formula & symmetry & case & method & remark & specific surface energy [J m⁻²] \\
\hline
Sn$_3$CdSe$_4$(10-10) surface & #166 & 6.0 Å film & r2SCAN+SOC & doubtful: it includes the strain energy of another functional's geometry & 0.28 \\
Zn$_2$CdRb$_2$O$_4$(110) surface & #12 & 13.1 Å film & r2SCAN+D4 & doubtful: the reference from which the result counts may be unsound & 0.64 \\
ordered BaSe$_{0.5}$Te$_{0.5}$(11-20) surface & #166 & 14.3 Å film & r2SCAN+SOC & doubtful: it includes the strain energy of another functional's geometry & 0.60 \\
MgB$_2$C$_2$(001) surface & #58 & 9.7 Å film & GGA-PBEsol & - & 2.71 \\
BeGeSb2 & I-42d & (110) surface, 6.2 Å film & MS-B86bl & doubtful: it includes the strain energy of another functional's geometry & 0.71 \\
Ni$_4$LaCaGe$_2$(11-20) surface & #187 & 6.1 Å film & r²SCAN & - & 1.37 \\
Ga3NP2 & Imm2 & (010) surface, 21.9 Å film & r2SCAN+rVV10 & - & 1.07 \\
Zn$_2$Rh$_3$Mo(101) surface & #123 & 10.9 Å film & WC & doubtful: it includes the strain energy of another functional's geometry & 2.45 \\
SrAu2SiSe4 & I222 & (010) surface, 7.7 Å film & HISS & doubtful: it includes the strain energy of another functional's geometry & 0.36 \\
CuPd$_4$(110) surface & #139 & 7.7 Å film & GGA-PBEsol & - & 1.90 \\
Ba2SrS3 & Immm & (010) surface, 9.3 Å film & r²SCAN & - & 0.38 \\
Ga$_2$ZnTi$_5$(100) surface & #139 & 9.9 Å film & MACE-MPA-0 (machine-learned potential) & - & 1.62 \\
GaInNSb(100) surface & #31 & 5.7 Å film & HSE & doubtful: it includes the strain energy of another functional's geometry & 0.44 \\
Ru$_2$Zr$_3$Si$_4$(010) surface & #12 & 6.0 Å film & HSE12 & doubtful: it includes the strain energy of another functional's geometry & 2.27 \\
ordered Sr$_{0.5}$Ca$_{0.5}$O$_2$(010) surface & #12 & 7.1 Å film & HISS & doubtful: it includes the strain energy of another functional's geometry & 0.69 \\
GaAl2N3 & I-4m2 & (100) surface, 4.7 Å film & TM & doubtful: it includes the strain energy of another functional's geometry & 2.47 \\
HfPdGa2 & Pnma & (100) surface, 6.5 Å film & rev-vdW-DF2 & doubtful: it includes the strain energy of another functional's geometry & 1.67 \\
Y$_4$Mg$_5$Ca(101) surface & #123 & 11.1 Å film & PET-OMAD-S (machine-learned potential) & - & 0.90 \\
ZnAgGd$_2$(110) surface & #123 & 5.1 Å film & r²SCAN & doubtful: it includes the strain energy of another functional's geometry & 1.02 \\
YLa$_2$Mg(110) surface & #99 & 5.2 Å film & HSE & doubtful: it includes the strain energy of another functional's geometry & 0.78 \\
AlAuHf(10-10) surface & #189 & 17.5 Å film & MACE-MPA-0 (machine-learned potential) & - & 1.72 \\
Zn$_3$YMg$_3$(0001) surface & #176 & 6.8 Å film & r2SCAN+D3(BJ)-ATM & - & 1.16 \\
NiBaF$_4$(010) surface & #36 & 21.6 Å film & r²SCAN & - & 0.36 \\
BeSr$_2$P$_2$(100) surface & #36 & 5.9 Å film & HSE & doubtful: it includes the strain energy of another functional's geometry & 0.81 \\
LiO$_2$(001) surface & #61 & 3.7 Å film & SCAN & doubtful: it includes the strain energy of another functional's geometry & 0.39 \\
BiSnGa(100) surface & #107 & 12.0 Å film & PET-OMat-S (machine-learned potential) & - & 0.26 \\
thortveitite-type Co$_2$P$_2$O$_7$(110) surface & - & 10.0 Å film & GGA-PBEsol & - & 0.34 \\
AlNaSe$_2$(110) surface & #122 & 4.7 Å film & PET-OMat-S (machine-learned potential) & - & 0.18 \\
Ga$_3$NiLa(100) surface & #119 & 4.2 Å film & GGA-PBEsol & - & 1.19 \\
WZnN$_2$(11-20) surface & #194 & 5.8 Å film & mBEEF & doubtful: it includes the strain energy of another functional's geometry & 2.46 \\
V9Mo2 & C2/m & (110) surface, 4.0 Å film & HISS & doubtful: it includes the strain energy of another functional's geometry & 2.79 \\
WCs$_2$O$_2$F$_4$(010) surface & #12 & 6.1 Å film & MACE-MPA-0+D3(BJ) (machine-learned potential) & - & 0.38 \\